DFT results

AlN, V_Al-B_Al, charge -1, C1 symmetry, atom: the defect's B, with 4 N as neighbours by RPBE at r2SCAN's lattice → single-atom (Einstein) wavenumber (stiffest axis, with all other atoms held) 682 cm-1
Al2O3 (amorphous) on In2O3(001) (bixbyite), Al atom (bonded to 4 O at 1.71 to 1.81 Å; 2.5 Å from the defect's centre; 0.7 Å into the amorphous Al2O3 from the interface) at an O vacancy (charge +2; 1.9 Å into the amorphous Al2O3 from the interface) in a stack by PBEsol ΔSCF on HSE06 geometries (remark: atoms' shifts narrowly missed their lab check; one small model of the interface; includes a wider rearrangement of the stack; the frozen core made Al's shifts 12% off in test molecules) → core-level Al 2p binding-energy shift (relative to the same atom without the defect) 0.48 eV, initial-state part of the Al 2p shift (relative to the same atom without the defect) 0.52 eV, final-state (screening) part of the Al 2p shift (relative to the same atom without the defect) -0.04 eV
a shorted capacitor of polar (Pca21) Hf0.5Zr0.5O2 (001) between N-ended TiN(111) electrodes, 10 cation planes thick, ordered alloy, rock-salt TiN strained to fit the film, abrupt single-domain model, polarization counted from cubic fluorite, at the interface that the polarization points toward by r2SCAN+rVV10 (remark: not checked against measurements; an electrode reconstructed; the film reconstructed here) → distance from the film's outermost cations to the electrode's first plane 2.15 Å, buckling of the electrode's first plane 0.13 Å, Bader charge of the nearer half of the electrode -3.32 e/nm², mean Bader charge of the film's outermost O -1.26 e, greatest height of the film's O beyond its outermost cations 0.55 Å
Ge(111) with a single hydrogen atom chemisorbed on each first-layer germanium atom, etch step (*Ge)2GeH2 → the surface without it + GeH2(g) (GeH2 leaving; once the site has reacted with 1 H2), 1.25 nm² cell by r2SCAN+rVV10 (remark: includes the relief of any strain from the step before; its k-points omit Γ, so the gap may be too wide) → highest occupied level of the slab (after the step, with any gaseous product gone, relative to vacuum) -4.77 eV, lowest unoccupied level of the slab (after the step, with any gaseous product gone, relative to vacuum) -4.37 eV
LaCl3 surface with (10-10) orientation, reaction La(CF3COO)2* + Cl* + CF3COOH(g) → La(CF3COO)3* + HCl(g) at a top La atom (originally bonded to 8 Cl), 1.96 nm² cell by ωB97M-V//r2SCAN+rVV10 (remark: not checked against measurements) → reaction energy of the ligand's uptake -0.20 eV
Mg on W's site in amorphous W50Si20N30, mean over sites by r²SCAN (remark: not checked against measurements; a learned potential made the glass) → substitution energy (against bulk Mg and bulk W) -0.04 eV
W (space group Im-3m), free-standing 1.12 nm thick (110) film, 5 atomic layers, with 7 N atoms/nm² adsorbed in an ordered layer on the top face by PBEsol on rescaled r2SCAN geometries (remark: not checked against measurements) → adsorption energy per N atom (against ½ N2, negative if bound, without zero-point energy) -1.86 eV
O vacancy with added 2 H near the interface of Al-doped HfO2/SiO2 on Si(001), 0.5 Å into the amorphous SiO2 from interface 2, the first interface of SiO2 with HfO2 by TASK (remark: one site in one model; one charge is only metastable; the passivant doesn't stay bonded at the defect; the same calculation in HSE06 missed its lab check) → transition level above valence band of Si (+2/0) -0.80 eV
melt-quenched amorphous InGaZnO4 (quench rate 3 K/ps), mean spectrum of 8 random O atoms, defect-free, quenched sample 8, 1 eV broadening, energy scale calibrated to ZnO's measured peak by r2SCAN with half a core hole (remark: such values missed their lab check; a learned potential made the glass) → onset of the O K-edge absorption (where the cross-section reaches 0.25 Mb) 531.96 eV, centroid of the O K-edge absorption (over 528 to 548 eV) 538.83 eV, peak energy of the O K-edge absorption (1st of 2 peaks) 535.0 eV, peak energy of the O K-edge absorption (2nd of 2 peaks) 538.1 eV
adsorbate-free β-Si3N4(0001), surface Si atom (bonded to 3 N, and to C and Mg of the adsorbate; 0.2 Å below the adsorbate-free surface's top heavy atom) beside reacted MgCp2 (split into C5H5Mg (on N and Si) and C5H5 (on Si)), coverage 0.67 per nm² by r2SCAN+rVV10 (remark: the surface is metastable, as it has a lower form; other products may be lower) → shortest bond length Si-N 1.73 Å, longest bond length Si-N 1.77 Å, bond length Si-C (to the adsorbate) 1.99 Å, bond length Si-Mg (to the adsorbate) 2.77 Å
cubic ScAl (space group Pm-3m), vacancy-mediated Re diffusion, starting from Re on Sc's site and a vacancy of Sc, whose lowest pair has Re moved to Al's site by r²SCAN → Bader charge of Re (in the lowest state) -2.61 e, magnetic moment of Re (in the lowest state) 0 μB, relaxation volume (in the lowest state) -22.2 Å³, shortest Re-Al distance (in the lowest state) 2.73 Å, shortest Re-Sc distance (in the lowest state) 2.83 Å
FE Hf0.5Zr0.5O2(111) (Pca2_1) between (111)-oriented platinum plates with no voltage across them, 6 cation planes thick, ordered alloy, fcc Pt strained to fit the film, abrupt single-domain model, polarization counted from cubic fluorite, with 1/2 O added for each outermost cation at its top interface, at the bottom electrode by RPBE on r2SCAN+rVV10 geometries (remark: the same calculation in r2SCAN+rVV10 missed its lab check; an electrode reconstructed; includes any change in the interface's bonding) → change in the electron barrier on polarization switching (pointing away from the electrode minus toward it) 0.20 eV